Calculations on Ga2GeCl8 in C2/m with r²SCAN+rVV10 yield a Bader partial charge averaged over Ga sites of 1.64 e, a Bader partial charge averaged over Ge sites of 1.20 e and a Bader partial charge averaged over Cl sites of -0.56 e.
With r2SCAN meta-GGA, we obtain for Ba2ScRhO6 in Fm-3m a Bader partial charge averaged over Ba sites of 1.58 e, a Bader partial charge averaged over Sc sites of 2.07 e, a Bader partial charge averaged over Rh sites of 1.81 e and a Bader partial charge averaged over O sites of -1.17 e.
Calculations on RhBiSb in P21/c with r2SCAN meta-GGA yield a Bader partial charge averaged over Rh sites of -0.56 e, a Bader partial charge averaged over Bi sites of 0.30 e and a Bader partial charge averaged over Sb sites of 0.26 e.
With r²SCAN+U, we obtain for plutonium trioxide in Pm-3m a Bader partial charge averaged over Pu sites of 2.79 e and a Bader partial charge averaged over O sites of -0.93 e.
Calculations on CaTiSb(PO4)3 in R3c with r2SCAN meta-GGA yield a Bader partial charge averaged over Ca sites of 1.69 e, a Bader partial charge averaged over Ti sites of 2.44 e, a Bader partial charge averaged over Sb sites of 2.12 e, a Bader partial charge averaged over P sites of 3.89 e and a Bader partial charge averaged over O sites of -1.49 e.
Calculations on Sc4C2As in Cmcm with r2SCAN meta-GGA yield a Bader partial charge averaged over Sc sites of 1.61 e, a Bader partial charge averaged over C sites of -2.23 e and a Bader partial charge averaged over As sites of -1.89 e.
Calculations on HfSn2 in Cmcm with r2SCAN meta-GGA yield a Bader partial charge averaged over Hf sites of 1.29 e and a Bader partial charge averaged over Sn sites of -0.65 e.
With r2SCAN meta-GGA, we obtain for NiRuIn2 in P4/mmm a Bader partial charge averaged over Ni sites of -0.31 e, a Bader partial charge averaged over Ru sites of -0.68 e and a Bader partial charge averaged over In sites of 0.50 e.
With r²SCAN+U, we obtain for Cu5Mn2(PO4)4(OH)2 in P-1 a Bader partial charge averaged over Cu sites of 1.32 e, a Bader partial charge averaged over Mn sites of 1.60 e, a Bader partial charge averaged over H sites of 0.61 e, a Bader partial charge averaged over P sites of 3.87 e and a Bader partial charge averaged over O sites of -1.47 e.
Calculations on Mn3Pd12Sn in P4/mmm with r2SCAN meta-GGA yield a Bader partial charge averaged over Mn sites of 0.97 e, a Bader partial charge averaged over Pd sites of -0.32 e and a Bader partial charge averaged over Sn sites of 0.89 e.
With r2SCAN meta-GGA, we obtain for lutetium molybdate in C2/c a Bader partial charge averaged over Lu sites of 2.31 e, a Bader partial charge averaged over Mo sites of 2.79 e and a Bader partial charge averaged over O sites of -1.08 e.
Calculations on La4Rh2Zn5 in P2/m with r2SCAN meta-GGA yield a Bader partial charge averaged over La sites of 1.30 e, a Bader partial charge averaged over Rh sites of -1.28 e and a Bader partial charge averaged over Zn sites of -0.53 e.
Calculations on tantalum ditelluride in R-3m with r²SCAN+rVV10 yield a Bader partial charge averaged over Ta sites of 1.31 e and a Bader partial charge averaged over Te sites of -0.66 e.
Calculations on alpha-lithium amide in I-4 with r2SCAN meta-GGA yield a Bader partial charge averaged over Li sites of 0.88 e, a Bader partial charge averaged over N sites of -1.50 e and a Bader partial charge averaged over H sites of 0.31 e.
Calculations on Sn4(PO4)3 in P63 with r2SCAN meta-GGA yield a Bader partial charge averaged over Sn sites of 1.63 e, a Bader partial charge averaged over P sites of 3.87 e and a Bader partial charge averaged over O sites of -1.51 e.
With r²SCAN+rVV10, we obtain for BaSrMgTe3 in Pnma a Bader partial charge averaged over Ba sites of 1.41 e, a Bader partial charge averaged over Sr sites of 1.51 e, a Bader partial charge averaged over Mg sites of 1.60 e and a Bader partial charge averaged over Te sites of -1.51 e.
Calculations on CaIr2Ga5 in Immm with r2SCAN meta-GGA yield a Bader partial charge averaged over Ca sites of 1.43 e, a Bader partial charge averaged over Ir sites of -1.47 e and a Bader partial charge averaged over Ga sites of 0.30 e.
Calculations on Mg2Ru5SnSi2 in P4/mbm with r2SCAN meta-GGA yield a Bader partial charge averaged over Mg sites of 1.64 e, a Bader partial charge averaged over Ru sites of -1.04 e, a Bader partial charge averaged over Sn sites of 0.47 e and a Bader partial charge averaged over Si sites of 0.72 e.
Calculations on YMg3Pt in P21/m with r2SCAN meta-GGA yield a Bader partial charge averaged over Y sites of 1.58 e, a Bader partial charge averaged over Mg sites of 0.74 e and a Bader partial charge averaged over Pt sites of -3.80 e.
With r2SCAN meta-GGA, we obtain for Y2MgHfN in P4/mmm a Bader partial charge averaged over Y sites of 1.26 e, a Bader partial charge averaged over Mg sites of 0.35 e, a Bader partial charge averaged over Hf sites of -0.79 e and a Bader partial charge averaged over N sites of -2.09 e.
Calculations on Ba2GaZrSe5 in Cmc21 with r²SCAN+rVV10 yield a Bader partial charge averaged over Ba sites of 1.44 e, a Bader partial charge averaged over Ga sites of 0.92 e, a Bader partial charge averaged over Zr sites of 1.91 e and a Bader partial charge averaged over Se sites of -1.14 e.
Calculations on Sr5Pt19 in R-3m with r2SCAN meta-GGA yield a Bader partial charge averaged over Sr sites of 1.44 e and a Bader partial charge averaged over Pt sites of -0.38 e.
With r²SCAN+rVV10, we obtain for manganese ditelluride in R-3m a Bader partial charge averaged over Mn sites of 0.85 e and a Bader partial charge averaged over Te sites of -0.43 e.
Calculations on Na2Se·5H2O in Cmcm with r²SCAN+rVV10 yield a Bader partial charge averaged over Na sites of 0.89 e, a Bader partial charge averaged over O sites of -1.26 e, a Bader partial charge averaged over H sites of 0.58 e and a Bader partial charge averaged over Se sites of -1.26 e.
Calculations on Cs2BiTe3 in Cmcm with r²SCAN+rVV10 yield a Bader partial charge averaged over Cs sites of 0.77 e, a Bader partial charge averaged over Bi sites of 0.72 e and a Bader partial charge averaged over Te sites of -0.76 e.
With r2SCAN meta-GGA, we obtain for Ti2TaW2Mo4 in C2/m a Bader partial charge averaged over Ti sites of 1.18 e, a Bader partial charge averaged over Ta sites of 0.57 e, a Bader partial charge averaged over W sites of -0.59 e and a Bader partial charge averaged over Mo sites of -0.44 e.
With r2SCAN meta-GGA, we obtain for Ca4CuAg in C2/c a Bader partial charge averaged over Ca sites of 1.16 e, a Bader partial charge averaged over Cu sites of -2.14 e and a Bader partial charge averaged over Ag sites of -2.51 e.
With r2SCAN meta-GGA, we obtain for Cu10Co4MnSn5S20 in I-4 a Bader partial charge averaged over Cu sites of 0.55 e, a Bader partial charge averaged over Co sites of 0.89 e, a Bader partial charge averaged over Mn sites of 1.20 e, a Bader partial charge averaged over Sn sites of 1.51 e and a Bader partial charge averaged over S sites of -0.89 e.
Calculations on Pb4TiO6 in Cc with r2SCAN meta-GGA yield a Bader partial charge averaged over Pb sites of 1.31 e, a Bader partial charge averaged over Ti sites of 2.18 e and a Bader partial charge averaged over O sites of -1.24 e.
Calculations on C17H16INO2 in P21 with r²SCAN+rVV10 yield a Bader partial charge averaged over C sites of 0.14 e, a Bader partial charge averaged over H sites of 0.08 e, a Bader partial charge averaged over O sites of -1.20 e, a Bader partial charge averaged over N sites of -1.33 e and a Bader partial charge averaged over I sites of 0.09 e.
With r2SCAN meta-GGA, we obtain for NbNi4Al5 in P4/mmm a Bader partial charge averaged over Nb sites of 0.06 e, a Bader partial charge averaged over Ni sites of -1.94 e and a Bader partial charge averaged over Al sites of 1.54 e.
Calculations on V11Cr in Cmmm with r2SCAN meta-GGA yield a Bader partial charge averaged over V sites of 0.06 e and a Bader partial charge averaged over Cr sites of -0.61 e.